Computed values

C6H8B2Se4 [P-1] by MN15-L -> calculated band gap 2.70 eV
Ba1 Ca2 Cd1 O8 Si2 [P-3m1] by DFT-r2SCAN -> formation energy -2.95 eV per atom
Cr3 O8 Zn3 [R-3m], 120° magnetic order by DFT (LDA) -> calculated band gap 0.00 eV
Ti3NbRu2 [P4/mmm] by DFT-HSE06 -> elastic constant C33 273.9 GPa, elastic constant C44 95.89 GPa, Poisson's ratio (Hill average) 0.295, longitudinal speed of sound in a polycrystal 6.359 km/s, transverse speed of sound in a polycrystal 3.429 km/s, elastic Debye temperature 458.8 K
Cu2 Mn1 Pt1 [P4/mmm], at 5 gigapascals by PBEsol+SOC -> magnetic moment 1.12 μB per atom
Cu3 Ni2 Zr1 [P6/mmm] by RPA@r2SCAN -> formation energy -0.16 eV per atom
Zn3Sb2 [C2/m], +2.4% biaxial strain in the (010) plane by DFT-r2SCAN -> calculated band gap 0.00 eV
Al3 B3 N3 P2 Sb1 [P31m], -0.75% isotropic strain within the (0001) plane by DFT-PBEsol -> median energy of the optical transitions 5.146 eV, energy relative to the unstrained cell 1.930 meV/atom, mean in-plane stress, positive in tension -3.030 GPa
As4 N3 O6 Rb1 [P6/mmm], constrained to the KAs4N3O6 lattice by rev-vdW-DF2 -> median energy of the optical transitions 6.874 eV
Ca2RhO4 [I4/mmm] by LAK -> reflectance at 589 nm 17.12 %, refractive index at 589 nm 2.329, extinction coefficient at 589 nm 0.398, refractive index at 193 nm 1.653, extinction coefficient at 193 nm 1.307
Co5 Ta4 Ti1 [P4/mmm] by PET-OMat-S (machine-learned potential) -> elastic constant C44 70.66 GPa, Poisson's ratio (Hill average) 0.390, longitudinal speed of sound in a polycrystal 4.474 km/s, transverse speed of sound in a polycrystal 1.901 km/s, elastic Debye temperature 265.9 K
Al6BAs7 [R3m], +0.75% biaxial strain in the (0001) plane by PET-OMat-S (machine-learned potential) -> energy relative to the unstrained cell 1.190 meV/atom, mean in-plane stress, positive in tension 1.131 GPa
ordered FeCoSi0.25Ge0.75 [Pm] by DFT-PBEsol -> volume 11.2 Å³ per atom
Br6 Ca1 Rb1 Sb1 [P-31m] by PBEsol0 -> calculated band gap 2.45 eV
As3 O2 P1 Te4 [Cm] by HSE06+D3(BJ) -> electron effective mass 0.24 electron masses
ordered Sn0.4Ge0.6Se0.4Te0.6 [Imm2], -1.5% uniaxial deformation along [001] by DFT-r2SCAN -> lattice constant a 4.187 Å, lattice constant b 6.047 Å, lattice constant c 22.13 Å, density 5.904 g/cm³, mean distance to the nearest neighbour 2.799 Å, shortest distance from Ge to its first shell of neighbours 2.652 Å